DFT results

DFT (r2SCAN) run on (001)-oriented CdCu₂GeTeS₃ surface in Cm (remark: may be polar) finished: surface energy = 0.80 J/m²
DFT (r2SCAN) run on Au in P4₁32 finished: shear modulus = 5 GPa, Young's modulus = 14 GPa; vs measured: Au (Fm-3m): shear modulus 27 GPa (approximate value), Young's modulus 78 GPa (293 K)
OFR2 run on zinc-blende MnN finished: magnetic moment = 0.00 μB per atom
r2SCAN+rVV10 run on SnNa₂GeP₂ in Pmc2₁ finished: calculated band gap = 0.80 eV
DFT (r2SCAN) run on RbSbO₂ in P3₁21 finished: formation energy = -1.59 eV per atom
DFT (r2SCAN) run on potassium scandium oxide KScO₂ in Pna2₁ finished: magnetic moment = 0.00 μB per atom
the study of adsorption in HSE06+D4 (starting from r2SCAN+rVV10's structures) run on Ta2Ga5Al in P21, (100) surface finished: adsorption energy of C by HSE06+D4 = 2.70 eV
r2SCAN+rVV10 run on lanthanum palladium thorium telluride La₄Pd₂ThTe₈ in P2₁ finished: bulk modulus = 54 GPa
DFT (r2SCAN) run on Er₈Os₅Cu₃ intermetallic in Pm-3m finished: volume = 19.1 Å³ per atom
DFT (r2SCAN) run on ThMg35B72 in P6/mmm finished: formation energy = -0.18 eV per atom
r2SCAN0 run on Sr₁₅BeO₃₂ in Cm finished: volume = 13.9 Å³ per atom
DFT (r2SCAN) run on scandium titanium carbide Sc₃TiC₂ in P-4m2 finished: calculated band gap = 0.00 eV
DFT (r2SCAN) run on LiSiSe2 in P-1 finished: density = 3.44 g/cm³, cohesive energy = 3.68 eV/atom
hybrid DFT (HSE06) run on Ga₄SbAs₃ in P3m1 finished: calculated band gap = 0.33 eV; vs measured: GaAs0.75Sb0.25 (alloy, F-43m): band gap 1.08 eV (film, 300 K, photoemission)
vdW-DF3-opt2 run on RuW18S35 in P3m1 finished: volume = 17.7 Å³ per atom
r2SCAN+rVV10 run on BeGeAs2 in Pna21 finished: volume = 19.6 Å³ per atom